Calculated properties

Task: estimate the r2SCAN result for Y4CN (space group Imma).
Answer: maximum phonon energy 60 meV